When Li diffusing by the vacancy mechanism in titanium disilicide [Cmcm, orthorhombic] (on Si's site, paired with a vacancy of Si, axes a < c < b, rich limits set by the pure elements or spontaneous vacancies, ignoring other compounds) is calculated with RPBE on r²SCAN geometries (remark: the same calculation in r2SCAN missed its lab check; diffusion in real samples may be far faster), the E_a for diffusion, equilibrium c_v, Ti-rich is 0.90 eV and the E_a for diffusion, equilibrium c_v, Si-rich is 1.59 eV.
When La diffusing by the vacancy mechanism in osmium [P6₃/mmc, hexagonal] (on Os's site, paired with a vacancy of Os) is calculated with optB86b-vdW on r²SCAN geometries (remark: the same calculation in r2SCAN missed its lab check on differences between solutes; may not be converged with the cell's size), the activation energy of diffusion with equilibrium vacancies is 4.73 eV and the extrinsic diffusion activation energy (fixed vacancy concentration) is 1.42 eV.
We ran RPBE on r²SCAN geometries on Pd diffusing by the vacancy mechanism in zirconium(IV) carbide [Fm3̄m, cubic] (on Zr's site, paired with a vacancy of Zr, rich limits set by the pure elements or spontaneous vacancies, ignoring other compounds) (remark: the same calculation in r2SCAN missed its lab check; a lower path may be missing; diffusion in real samples may be far faster) and found that its E_a for diffusion, equilibrium c_v, Zr-rich is 8.29 eV and its E_a for diffusion, equilibrium c_v, C-rich is 7.42 eV.
We ran r2SCAN on Os diffusing by the vacancy mechanism in zirconium disilicide [Cmcm, orthorhombic] (on Zr's site, paired with a vacancy of Zr, axes c < a < b, rich limits set by the pure elements or spontaneous vacancies, ignoring other compounds) (remark: this method missed its lab check; an upper bound; diffusion in real samples may be far faster) and found that its E_a for diffusion, equilibrium c_v, Zr-rich is 6.64 eV and its E_a for diffusion, equilibrium c_v, Si-rich is 5.05 eV.
We ran r2SCAN on Ti diffusing by the vacancy mechanism in metallic silver [Fm3̄m, cubic] (on Ag's site, paired with a vacancy of Ag) (remark: this method missed its lab check on differences between solutes) and found that its activation energy of diffusion with equilibrium vacancies is 1.55 eV and its extrinsic diffusion activation energy (fixed vacancy concentration) is 0.71 eV.
We ran PBEsol on r²SCAN geometries on Ca diffusing by the vacancy mechanism in zirconium [P6₃/mmc, hexagonal] (on Zr's site, paired with a vacancy of Zr) (remark: the same calculation in r2SCAN missed its lab check on differences between solutes) and found that its activation energy of diffusion with equilibrium vacancies is 2.62 eV and its extrinsic diffusion activation energy (fixed vacancy concentration) is 0.44 eV.
We ran PBEsol on r²SCAN geometries on V migration by the vacancy mechanism in RhAl [Pm-3m] (on Rh's site, paired with a vacancy of Rh, rich limits set by the pure elements or spontaneous vacancies, ignoring other compounds) (remark: the same calculation in r2SCAN missed its lab check; an upper bound; diffusion in real samples may be far faster) and found that its E_a for diffusion, equilibrium c_v, Rh-rich is 5.43 eV and its E_a for diffusion, equilibrium c_v, Al-rich is 3.49 eV.
We ran RPBE on r²SCAN geometries on Au diffusing by the vacancy mechanism in nickel disilicide [Fm3̄m, cubic] (on Si's site, paired with a vacancy of Si, rich limits set by the pure elements or spontaneous vacancies, ignoring other compounds) (remark: the same calculation in r2SCAN missed its lab check; diffusion in real samples may be far faster) and found that its E_a for diffusion, equilibrium c_v, Ni-rich is 1.46 eV and its E_a for diffusion, equilibrium c_v, Si-rich is 1.93 eV.
When Ru migration by the vacancy mechanism in ScAl [Pm-3m] (on Al's site, paired with a vacancy of Al, rich limits set by the pure elements or spontaneous vacancies, ignoring other compounds) is calculated with r2SCAN (remark: this method missed its lab check; the whole cell distorts, so it may depend on the cell's size; an upper bound; diffusion in real samples may be far faster), the E_a for diffusion, equilibrium c_v, Sc-rich is 3.24 eV and the E_a for diffusion, equilibrium c_v, Al-rich is 4.22 eV.
When K diffusing by the vacancy mechanism in nickel monosilicide [Pnma, orthorhombic] (on Si's site, paired with a vacancy of Si, axes b < a < c, rich limits set by the pure elements or spontaneous vacancies, ignoring other compounds) is calculated with RPBE on r²SCAN geometries (remark: the same calculation in r2SCAN missed its lab check; an upper bound; diffusion in real samples may be far faster), the E_a for diffusion, equilibrium c_v, Ni-rich is 0.73 eV and the E_a for diffusion, equilibrium c_v, Si-rich is 1.66 eV.
We ran r2SCAN on Ta diffusing by the vacancy mechanism in iridium monosilicide [Pnma, orthorhombic] (on Ir's site, paired with a vacancy of Ir, axes b < a < c, rich limits set by the pure elements or spontaneous vacancies, ignoring other compounds) (remark: this method missed its lab check; an upper bound; diffusion in real samples may be far faster) and found that its E_a for diffusion, equilibrium c_v, Ir-rich is 4.97 eV and its E_a for diffusion, equilibrium c_v, Si-rich is 3.50 eV.
When Mn migration by the vacancy mechanism in TaN [P-62m] (on Ta's site, paired with a vacancy of Ta, rich limits set by the pure elements or spontaneous vacancies, ignoring other compounds) is calculated with PBEsol on r²SCAN geometries (remark: the same calculation in r2SCAN missed its lab check; may not be converged with the cell's size; diffusion in real samples may be far faster), the E_a for diffusion, equilibrium c_v, Ta-rich is 7.62 eV and the E_a for diffusion, equilibrium c_v, N-rich is 4.93 eV.